DFT results

Compound	Case	Theory	Remark	Spin density integrated over the atom's Voronoi cell [electrons]
baddeleyite-type HfO2	tellurium replacing oxygen, charge +1, spin 1/2, on the O site with 3 Hf at a mean 2.08 Å, about C1 symmetry, nucleus: Hf with 6 O at 2.02 to 2.29 Å and 1 Te at 2.68 Å, 2.68 Å from the atom with the most spin	DD-PBE0 on HSE06 geometries	this charge is never the stable one	0.102